compound	symmetry	system	method	remark	result	experimental value
CuCdAlS3	Cm	V on Al's site	r2SCAN, against HSE06's band edges	-	acceptor level above the VBM 1.69 eV; deepest defect level measured from the nearest band edge 0.24 eV; photon energy ħω_max at the maximum of the defect emission band 1.31 eV; classical capture barrier height in the configuration coordinate diagram 1.15 eV	-
rhombohedral boron monosulfide	-	-	rev-vdW-DF2	-	magnetization M 0.00 μB/atom	-
Ni5Sc	#191	face: (0 0 1)	r2SCAN meta-GGA	-	(001) surface energy (lowest-energy termination) 1.89 J/m²; (001) work function for the energetically most favorable termination 2.45 eV	-
Al12LaO19	#186	-	r2SCAN meta-GGA	-	cell volume per atom 9.3 A^3/atom	-
TaNb6Al	Cmmm	-	r2SCAN meta-GGA	-	magnetization M 0.00 μB/atom	-
ordered Mg0.25Cd0.25Zn0.5S	#7	-	r2SCAN meta-GGA	-	formation enthalpy -1.10 eV per atom	-
VCuAl2	P4/mmm	-	r2SCAN+rVV10	-	density 5.21 g/cm³; E_compound − E_competing phases 58 meV/atom; atomisation energy per atom 4.38 eV per atom; N(EF) 0.35 per eV per atom	-
Zr4InC2	Cmcm	-	r2SCAN meta-GGA	-	bulk modulus 151 GPa	-
Mg2O9V4	#9	-	r2SCAN+U	-	bulk modulus 195 GPa	-
chalcopyrite LiGaTe2	I-42d	-	HSE06+D3	-	calculated Eg (direct) 2.83 eV; calculated fundamental gap including spin–orbit effects 2.16 eV; density 4.94 g/cm³; E_compound − E_competing phases -11 meV/atom	band gap 2.31 eV (chalcopyrite)
Bi32Ca15MgO64	#12	-	r2SCAN+rVV10	-	cell volume per atom 16.8 A^3/atom	-
niobium gallium carbide MAX phase	#194	-	r2SCAN meta-GGA	-	{0001} Wulff area fraction 10.7 %	-
Ca4GeN4	#14	-	G0W0 with spin-orbit coupling	-	calculated electronic band gap 2.69 eV	-
Ta3W13	Pm-3m	(210) surface	r2SCAN meta-GGA	-	surface energy per unit area 3.91 J/m²	-
(110) CTi3Zn3 surface	#227	-	r2SCAN meta-GGA	-	work function φ 3.90 eV	-
BrCdSb	#63	-	rev-vdW-DF2	-	density 5.10 g/cm³; E_compound − E_competing phases 54 meV/atom; N(EF) 0.00 per eV per atom	-
sinoite (disilicon dinitride oxide)	-	C interstitial defect (C_i)	the study of a defect (r2SCAN, against HSE06's band edges)	-	E_form (mid-gap Fermi level, growth conditions favoring the defect) 4.73 eV; interstitial E_f at EF = Eg/2 (elemental chemical potential) 4.73 eV	-
(113) MgPt6Zr surface	#123	-	r2SCAN meta-GGA	-	work function φ 4.81 eV	-
Ti2Mo3Si3	I4/m	(231) surface	r2SCAN meta-GGA	-	work function φ 4.25 eV	-
Ag5Al4	Cmcm	-	r2SCAN meta-GGA	-	formation enthalpy -0.02 eV per atom	-
Ag2GeHgSSe3	#8	-	r2SCAN meta-GGA	-	r2SCAN high-frequency relative permittivity 9.82	-
(10-10) GaN2Zr4 surface	#194	-	DFT (PBEsol)	-	surface energy per unit area 1.82 J/m²	-
(110) CoTi2V2 surface	#139	-	RPBE	on (110), next to Ti and V	activation barrier Ea for N2(ads) dissociation calculated with the RPBE functional 0.75 eV; dissociative chemisorption energy of N2 with fragments on neighbouring sites at the RPBE level -5.24 eV	-
ordered Hg0.2Zn0.8S	#82	-	HSE06 hybrid DFT	-	calculated electronic band gap 2.62 eV	-
CGa3N3Si	#156	-	HSE06 hybrid DFT	-	calculated Eg (direct) 3.48 eV; calculated fundamental gap including spin–orbit effects 3.47 eV	-
YZrRu2	P4/mmm	(001) surface	r2SCAN+rVV10	-	work function φ 2.63 eV	-
Co3Pt3Ti2	#47	-	r2SCAN meta-GGA	-	formation enthalpy -0.63 eV per atom	-
Cs8In2O7	#14	-	r2SCAN meta-GGA	-	formation enthalpy -1.47 eV per atom	-
Cd4Hg7	#187	-	r2SCAN meta-GGA	-	formation enthalpy 0.01 eV per atom	-
(100) Pr4SbTe3 surface	#139	-	RPBE	-	E_ads(N) from RPBE 0.52 eV	-
Nb3Sb2Te5	I-43m	(100) surface	r2SCAN meta-GGA	-	work function φ 4.79 eV	-
CdCu2S2Se2Sn	#5	-	HSE06 with spin-orbit coupling where it matters, at 300 K	-	density of states effective mass of holes calculated with the HSE06 hybrid functional 1.03 m_0	-